Zr2HfC3 in P-3m1, No. 164 (on the lattice of Zr2TiC3) was studied in rev-vdW-DF2, where its electronic DOS in a window of about ±0.2 eV centered on the Fermi energy equals 0.142 states/eV per atom.
Within LDA, LiAg2Al in Fm-3m is found to have an electronic DOS in a window of about ±0.2 eV centered on the Fermi energy of 0.262 states/eV per atom, a Fermi velocity averaged over the Fermi surface of 12.33 10⁵ m/s, a Voigt–Reuss–Hill shear modulus of 39.62 GPa, a Hill-averaged Young's modulus of 104.5 GPa, an elastic constant C11 of 119.9 GPa and an elastic constant C12 of 84.55 GPa.
WSi2Ru in Fm-3m, No. 225 was studied in r²SCAN, where its electronic DOS in a window of about ±0.2 eV centered on the Fermi energy equals 0.806 states/eV per atom and its Fermi velocity averaged over the Fermi surface equals 4.850 10⁵ m/s.
Within PBE, TaRuAl2 in I-4m2 is found to have an electronic DOS in a window of about ±0.2 eV centered on the Fermi energy of 0.451 states/eV per atom and a Fermi velocity averaged over the Fermi surface of 4.392 10⁵ m/s.
B2 AlPt in Pm-3m, No. 221 was studied in WC, where its electronic DOS in a window of about ±0.2 eV centered on the Fermi energy equals 0.330 states/eV per atom.
Within PBEsol, ScRu in Pm-3m, No. 221 (on the lattice of TiRu) is found to have an electronic DOS in a window of about ±0.2 eV centered on the Fermi energy of 0.713 states/eV per atom, a Fermi velocity averaged over the Fermi surface of 6.208 10⁵ m/s, a Voigt–Reuss–Hill shear modulus of 85.09 GPa, a Hill-averaged Young's modulus of 228.9 GPa, an elastic constant C11 of 386.5 GPa and an elastic constant C12 of 176.4 GPa. Experimentally, unstrained ScRu (B2, Pm-3m) has a Young's modulus of 155 GPa.
Within PBEsol+SOC, WNbC2 in P-6m2, No. 187 (on the lattice of TaNbC2) is found to have an electronic DOS in a window of about ±0.2 eV centered on the Fermi energy of 0.542 states/eV per atom and a Fermi velocity averaged over the Fermi surface of 3.458 10⁵ m/s.
Within PBEsol, NiAgIr2 in P4/mmm, No. 123 (on the lattice of NiAgCu2) is found to have an electronic DOS in a window of about ±0.2 eV centered on the Fermi energy of 1.208 states/eV per atom, a largest single-site spin moment (m_max) of 0.000 μB, an orientationally averaged unscreened plasma frequency of 7.315 eV, an intraband plasma energy for polarisation parallel to the basal plane of 7.543 eV, a ħω_p,c of 6.836 eV and an orientation-averaged ρλ product of 4.715 10⁻¹⁶ Ω m².
Within WC, A15 V3Pt in Pm-3n is found to have an electronic DOS in a window of about ±0.2 eV centered on the Fermi energy of 1.424 states/eV per atom.
Within LDA, hexagonal close-packed Zn (+1.5% biaxial strain in the (11-20) plane) is found to have an electronic DOS in a window of about ±0.2 eV centered on the Fermi energy of 0.201 states/eV per atom, a Fermi velocity averaged over the Fermi surface of 14.26 10⁵ m/s, a strain energy of 3.766 meV/atom and a mean biaxial stress (tension positive) of 2.917 GPa.
Ti3AlB in Pm-3m, No. 221 was studied in PBEsol, where its electronic DOS in a window of about ±0.2 eV centered on the Fermi energy equals 0.593 states/eV per atom, its orientationally averaged unscreened plasma frequency equals 3.310 eV and its orientation-averaged ρλ product equals 14.66 10⁻¹⁶ Ω m².
Within PW91, AlB2-type ScB2 in P6/mmm (+3% shear strain between [11-20] and [0001]) is found to have an electronic DOS in a window of about ±0.2 eV centered on the Fermi energy of 0.313 states/eV per atom, a Fermi velocity averaged over the Fermi surface of 5.909 10⁵ m/s, an orientationally averaged unscreened plasma frequency of 5.507 eV, an orientation-averaged ρλ product of 10.05 10⁻¹⁶ Ω m², a strain energy of 5.078 meV/atom and a shear component of the stress tensor of 5.425 GPa.
In2NAs in P-4m2, No. 115 was studied in r²SCAN (remark: doubtful), where its electronic DOS in a window of about ±0.2 eV centered on the Fermi energy equals 0.087 states/eV per atom.
NbMo in Pm-3m, No. 221 was studied in r²SCAN, where its electronic DOS in a window of about ±0.2 eV centered on the Fermi energy equals 0.563 states/eV per atom, its Fermi velocity averaged over the Fermi surface equals 8.669 10⁵ m/s, its Voigt–Reuss–Hill shear modulus equals 79.83 GPa, its Hill-averaged Young's modulus equals 214.2 GPa, its orientationally averaged unscreened plasma frequency equals 8.349 eV and its orientation-averaged ρλ product equals 6.522 10⁻¹⁶ Ω m².
Ti2WAl5 in P4/mmm, No. 123 was studied in RPBE, where its electronic DOS in a window of about ±0.2 eV centered on the Fermi energy equals 0.556 states/eV per atom.
Within LAK, GaAlSb2 in R-3m, No. 166 is found to have an electronic DOS in a window of about ±0.2 eV centered on the Fermi energy of 0.557 states/eV per atom and a Fermi velocity averaged over the Fermi surface of 8.552 10⁵ m/s.